We ran r2SCAN meta-GGA on a 2D sheet of CaThI₆ (C2/m) (thickness 1 layer) (remark: doubtful: it includes the strain energy of another functional's geometry) and found that its formation enthalpy is -1.7 eV per atom.